Computed values

1. rhombohedral ordered In1.5Ga0.5O3 (space group #146): r2SCAN net magnetic moment μ 0.00 Bohr magnetons per atom
2. hexagonal ordered GaSe0.25S0.75 (space group #194): HSE06 net magnetic moment μ 0.00 Bohr magnetons per atom
3. hexagonal CsTh4IrSi11 (space group #187): r2SCAN net magnetic moment μ 0.00 Bohr magnetons per atom
4. Sc2CrMo2O12 (space group Fmm2): r2SCAN+rVV10 net magnetic moment μ 0.00 Bohr magnetons per atom